{"formula": "trigonal In₃P₂Sb", "sg": "P3m1", "case": "Si substitutional on Sb, 1 of 4 replaced", "xc": "DFT (LDA)", "remark": "doubtful: it includes the strain energy of another functional's geometry", "substitution energy [eV]": 0.6}
{"formula": "cubic YNiSb", "sg": "F-43m", "xc": "DFT-r2SCAN", "computed largest eigenvalue gap in the neighborhood of the Fermi level [eV]": 0.378, "computed energy of the lowest unoccupied state relative to the highest occupied state [eV]": 0.378}